{"formula": "TiC", "sg": "Fm-3m", "case": "interstitial I, I takes a site of C and pushes that atom out, under 1 bar of I2, if no compound forms", "xc": "r²SCAN+rVV10 on rescaled r²SCAN geometries", "remark": "not checked against measurements; the small cell strains the interstitial, raising its energy", "log10 of the equilibrium concentration of dissolved I in atoms per host atom at 100 °C": -135.0, "log10 of the equilibrium concentration of dissolved I in atoms per host atom at 400 °C": -76.8, "log10 of the equilibrium concentration of dissolved I in atoms per host atom at 800 °C": -49.7}